γ-TaNO ((001) biaxial strain, ε = +1.6%) was studied in DFT (PBEsol) (remark: doubtful), where its hole mass (harmonic mean over directions) equals 1.197 m_e. cubic YAl3N4 in Pm-3m, No. 221 (lattice parameters set to ScAl3N4 values) was studied in DFT (PBEsol), where its hole mass (harmonic mean over directions) equals 0.414 m_e. Within DFT (PBE), rhombohedral ScYO3 in R-3c, No. 167 (at 10 gigapascals) is found to have a hole mass (harmonic mean over directions) of 0.814 m_e. triclinic TiSi2GeO8 in P-1, No. 2 was studied in DFT (PBEsol), where its hole mass (harmonic mean over directions) equals 1.464 m_e. monoclinic Zn2GaAl3O8 in Cm, No. 8 was studied in DFT-LDA (remark: doubtful), where its hole mass (harmonic mean over directions) equals 1.517 m_e. Within WC, tetragonal Pb2SSe in P4/nmm, No. 129 ((001) biaxial strain, ε = -0.75%) (remark: doubtful: the gap is so narrow that the bands may be inverted) is found to have a hole mass (harmonic mean over directions) of 0.106 m_e. Within rev-vdW-DF2, triclinic Re2O4Cl5 in P1, No. 1 ((001)-plane biaxial strain: +1.5%, cell clamped out of plane) (remark: doubtful) is found to have a hole mass (harmonic mean over directions) of 6.609 m_e. Within DFT (PBE), tetragonal Ca4ZnO5 in I4/m, No. 87 (remark: doubtful) is found to have a hole mass (harmonic mean over directions) of 2.353 m_e.